r²SCAN with HSE06 band edges run on ScY–a-ZrO₂ interface (remark: a learned potential made the glass; doubtful) finished: Schottky barrier Φp = 4.25 eV
r²SCAN with HSE06 band edges run on TaTl–a-HfO₂ interface (remark: a learned potential made the glass; doubtful) finished: Schottky barrier Φp = 3.89 eV
r²SCAN with HSE06 band edges run on NbRh–a-ZrO₂ interface (remark: a learned potential made the glass; doubtful) finished: Schottky barrier Φp = 3.83 eV
r²SCAN with HSE06 band edges run on Mg₃Zr–a-HfO₂ interface (remark: a learned potential made the glass; doubtful) finished: Schottky barrier Φp = 4.59 eV
r²SCAN with HSE06 band edges run on Pt₃Cd–a-Al₂O₃ interface (remark: a learned potential made the glass; doubtful) finished: Schottky barrier Φp = 3.58 eV
r²SCAN with HSE06 band edges run on Ga–a-ZrO₂ interface (remark: a learned potential made the glass; doubtful) finished: Schottky barrier Φp = 3.94 eV
r²SCAN with HSE06 band edges run on WZr on amorphous SiO2 (remark: a learned potential made the glass; doubtful) finished: Schottky barrier Φp = 5.51 eV
r²SCAN with HSE06 band edges run on TaSi₃–a-HfO₂ interface (remark: a learned potential made the glass; doubtful) finished: Schottky barrier Φp = 3.88 eV
r²SCAN with HSE06 band edges run on Lu–a-HfSiO₄ interface (remark: a learned potential made the glass; doubtful) finished: Schottky barrier Φp = 5.03 eV
r²SCAN+rVV10 with HSE06 band edges run on YSi₂(101̄0) [P6/mmm]/Bi₂O₂Te(112) [I4/mmm] stack, lattice match 3 (remark: this method failed a lab check: a barrier's change between two metals on one substrate) finished: Schottky barrier Φp = 0.672 eV
r²SCAN+rVV10 with HSE06 band edges run on CuS(0001) [P6₃/mmc]/TiO₂(101) [I4₁/amd] stack (remark: this method failed a lab check: a barrier's change between two metals on one substrate) finished: Schottky barrier Φp = 3.41 eV
r²SCAN+rVV10 with HSE06 band edges run on ML Bi₂Se₃/WSi₂(110) interface (remark: the sheet didn't stay whole; this method failed a lab check: a barrier's change between two contacts, against spectra) finished: Schottky barrier Φp = 1.60 eV
r²SCAN with HSE06 band edges run on Zr₃La–a-Al₂O₃ interface (remark: a learned potential made the glass; doubtful) finished: Schottky barrier Φp = 4.97 eV
r²SCAN with hybrid band edges run on GaN channel with an a-Er₀.₅Zn₀.₅O₀.₉₁N₀.₂₃ dielectric (remark: a learned potential made the glass; 4f levels left out) finished: ΔEv (barrier for holes) = -0.154 eV
r²SCAN with HSE06 band edges run on Pt₃Sb–a-ZrO₂ interface (remark: a learned potential made the glass; doubtful) finished: Schottky barrier Φp = 3.15 eV
r²SCAN with HSE06 band edges run on Ba–a-SiO₂ interface (remark: a learned potential made the glass; doubtful) finished: Schottky barrier Φp = 6.42 eV